## breaking of the Al-O bond in a cluster model of Al2O3, Al(OH)2(H2O)-OAl(OH)2(H2O), on reaction with H2PO4⁻ in the aqueous phase, explicit solvation by 3 further H2O, 1 mol dm⁻³ etchant, mechanism in which the metal first coordinates the new ligand
ωB97M-V/SMD//B3LYP-D4 results
remark: this method missed its lab check; the metal has fewer neighbors than in many solids, so may react far more easily than its film; the metal may hold too few waters; ωB97M-V's barriers on metals are below measured ones; forms with a further bridge, which can be much lower, were left out
gas-phase electronic energy component of the Gibbs free energy of activation at 25 °C: 37.9 kJ mol⁻¹
contribution of implicit solvation to the free energy of activation at 25 °C: -1.4 kJ mol⁻¹
zero-point energy contribution to the Gibbs free energy of activation at 25 °C: -0.1 kJ mol⁻¹
thermal correction to ΔH‡ at 25 °C (ZPE not included): -2.7 kJ mol⁻¹
−TΔS contribution to ΔG‡ at 25 °C: 5.4 kJ mol⁻¹